HSE06 run on Cs₂SeF₂Cl₄ (I4/mmm), +2.25% uniaxial strain along [110] finished: cell volume per atom = 31 Å³ per atom
PBEsol run on Cs₂GaCl₅ (I4mm) finished: cell volume per atom = 33 Å³ per atom